At the r2SCAN+rVV10 level, the band of the O-H stretch of hydrogen-bonded OH bonded to Si (the 2nd highest in wavenumber of 3 such; one mode per cell) at the reacting site after the step O-H* + SiMe3(NC4H8) → O-SiMe2(NC4H8)* + CH4 on SiO$_2$ (amorphous, surface OH: 4.1 nm⁻²) (lateral cell size 1.5 nm²) (remark: such values missed their lab check in r2SCAN+rVV10; one small patch, and a learned potential made the glass; the product may have lower forms) shows a harmonic wavenumber of 3343 cm-1 and a harmonic wavenumber with D in place of H of 2439 cm-1.